At the RPBE level, C at the coincidence interface of Ir(111) with N-terminated TiN(111) (one solute atom per 1.02 nm², matched at 16:13 surface cells, rotated by 13.9°, TiN strained by 0.8% and 0.8%) (remark: the same calculation in r2SCAN missed its lab check; an idealized interface, with no sites tried inside the TiN) shows a ΔW_sep per solute atom (Rice-Wang), solute on the Ir fracture surface, negative for embrittlement of -1.16 eV.
According to r2SCAN, Cl at the coincidence-lattice interface between Ir(111) and Si-terminated 3C-SiC(111) (one solute atom per 0.77 nm², matched at 4:3 surface cells, rotated by 30°, SiC strained by 1.9% and 1.9%) (remark: this method missed its lab check; an idealized interface, with no sites tried inside the SiC; the conductor would break within itself first; includes a transfer of charge that parted faces wouldn't have) has a solute-induced change in the work of separation per solute atom in the Rice-Wang model, solute on the SiC side after fracture (negative = embrittling) of -5.81 eV and a solute effect on work of separation, ΔW_sep per unit area, solute on the SiC cleavage surface of -1.21 J/m2.
At the r2SCAN level, Cl replacing Al at the coincidence heterointerface of Al3Sc(111) and the Ti-terminated (111) face of TiN (one solute atom per 0.87 nm², matched at 1:4 surface cells, rotated by 0°, TiN strained by -3.4% and -3.4%) (remark: this method missed its lab check; an idealized interface, with no sites tried inside the TiN; the conductor would break within itself first) shows a solute-induced change in the work of separation per solute atom in the Rice-Wang model, solute on the TiN side after fracture (negative = embrittling) of -3.53 eV and a solute effect on work of separation, ΔW_sep per unit area, solute on the TiN cleavage surface of -0.65 J/m2.
According to RPBE, Al substituting for Ni at the Σ5 (310)[001] symmetric tilt grain boundary in fluorite NiSi2 (one solute atom per 0.92 nm²) (remark: not checked against measurements; the fracture surfaces are metastable; the cut leaves faces that lie above the crystal's plain ones) has a ΔW_sep per solute atom (Rice-Wang), as-cleaved solute site, negative for embrittlement of -0.12 eV.
According to PBEsol, Sn at the (10-12)[1-210] symmetric tilt grain boundary of hcp Ru (one solute atom per 0.69 nm²) (remark: only its sign in r2SCAN was checked against measurements) has a Rice-Wang change in work of separation per solute atom, solute at its most stable site on either fracture surface (negative if embrittling) of -2.47 eV.
According to PBEsol, C at the coherent interface of Ir(111) with Ru(0001) (one solute atom per 0.77 nm², matched at 1:1 surface cells, rotated by 0°, Ru strained by 0.5% and 0.5%) (remark: the same calculation in r2SCAN missed its lab check; an idealized interface, with no sites tried inside the Ru; the conductor would break within itself first) has a ΔW_sep per solute atom (Rice-Wang), solute on the Ir fracture surface, negative for embrittlement of -1.68 eV.
According to r2SCAN, P on the W site at the (114)[1-10] symmetric tilt grain boundary in C11b WSi2 (one solute atom per 0.82 nm²) (remark: not checked against measurements) has a Rice-Wang change in work of separation per solute atom, solute at its most stable site on either fracture surface (negative if embrittling) of -2.70 eV, a change in ideal work of separation per area, solute in its most stable free-surface site on either side of -0.53 J/m2 and an E_seg^FS (substitutional in bulk WSi2 → lowest-energy site on either fracture surface, negative = bound) of -5.24 eV.
At the r2SCAN level, boron at the coincidence-lattice interface between Ru(0001) and the Ta-terminated (0001) face of WC-type TaN (one solute atom per 1.01 nm², matched at 16:13 surface cells, rotated by 13.9°, TaN strained by 2.2% and 2.2%) (remark: this method missed its lab check; an idealized interface, with no sites tried inside the TaN; the host has moments that may be an artifact; the conductor would break within itself first) shows a solute-induced change in the work of separation per solute atom in the Rice-Wang model, solute on the TaN side after fracture (negative = embrittling) of 0.35 eV and a solute effect on work of separation, ΔW_sep per unit area, solute on the TaN cleavage surface of 0.06 J/m2.
According to r2SCAN, H-doped Σ9 (114)[1-10] symmetric tilt grain boundary in bcc Mo (one solute atom per 0.84 nm²) (remark: only its sign was checked against measurements) has a Rice-Wang change in work of separation per solute atom, solute at its most stable site on either fracture surface (negative if embrittling) of -0.58 eV and a change in ideal work of separation per area, solute in its most stable free-surface site on either side of -0.11 J/m2.
At the r2SCAN level, N-segregated Rh(111)/TiN(001) coincidence interface (one solute atom per 1.00 nm², matched at 16:11 surface cells, rotated by 4.3°, TiN strained by 2.4% and -0.8%) (remark: this method missed its lab check; an idealized interface, with no sites tried inside the TiN; the host has moments that may be an artifact) shows a solute-induced change in the work of separation per solute atom in the Rice-Wang model, solute on the TiN side after fracture (negative = embrittling) of 0.18 eV and a solute effect on work of separation, ΔW_sep per unit area, solute on the TiN cleavage surface of 0.03 J/m2.
According to RPBE, titanium at the [1-10] tilt Σ11 (332) symmetric coincidence-site-lattice grain boundary in FCC Cu (one solute atom per 1.20 nm²) (remark: only its sign in r2SCAN was checked against measurements) has a Rice-Wang change in work of separation per solute atom, solute at its most stable site on either fracture surface (negative if embrittling) of 0.07 eV.
At the PBEsol level, Ti at the coincidence interface of Mo(110) with Ti-terminated TiN(111) (one solute atom per 0.98 nm², matched at 14:13 surface cells, rotated by 0.8°, TiN strained by 0.2% and -2.7%) (remark: the same calculation in r2SCAN missed its lab check; an idealized interface, with no sites tried inside the TiN) shows a ΔW_sep per solute atom (Rice-Wang), solute on the Mo fracture surface, negative for embrittlement of -0.25 eV.
According to r2SCAN, F in an interstitial site at the commensurate NiAl(110)/3C-SiC(111) interface with Si termination on the SiC side (one solute atom per 1.16 nm², matched at 10:14 surface cells, rotated by 10.9°, SiC strained by 1.4% and -0.6%) (remark: this method missed its lab check; an idealized interface, with no sites tried inside the SiC; includes a transfer of charge that parted faces wouldn't have) has a solute-induced change in the work of separation per solute atom in the Rice-Wang model, solute on the SiC side after fracture (negative = embrittling) of -2.89 eV and a solute effect on work of separation, ΔW_sep per unit area, solute on the SiC cleavage surface of -0.40 J/m2.
According to r2SCAN, Al at the Σ3 (111)[1-10] symmetric tilt grain boundary in fcc Rh (one solute atom per 0.75 nm²) (remark: only its sign was checked against measurements; the host has moments that may be an artifact) has a Rice-Wang change in work of separation per solute atom, solute at its most stable site on either fracture surface (negative if embrittling) of -0.20 eV and a change in ideal work of separation per area, solute in its most stable free-surface site on either side of -0.04 J/m2.
At the RPBE level, Cl in place of Ni at the Σ = 9 (221) symmetric tilt grain boundary (tilt axis [1-10]) in CsCl-type NiAl (one solute atom per 0.74 nm²) (remark: not checked against measurements; the fracture surfaces are metastable; a lower, rearranged form isn't counted; the cut leaves faces that lie above the crystal's plain ones) shows a Rice-Wang change in work of separation per solute atom, solute at its most stable site on either fracture surface (negative if embrittling) of -4.25 eV.
According to r2SCAN, B substituting for Si at the Σ9 (221)[1-10] symmetric tilt grain boundary in fluorite CoSi2 (one solute atom per 1.27 nm²) (remark: not checked against measurements) has a ΔW_sep per solute atom (Rice-Wang), as-cleaved solute site, negative for embrittlement of 0.68 eV, a change in work of separation per area, solute retained at the site exposed by cleavage of 0.09 J/m2 and a solute segregation energy to the free surface of CoSi2, substitutional bulk reference, no migration to another surface site after cleavage (negative favours segregation) of -0.50 eV.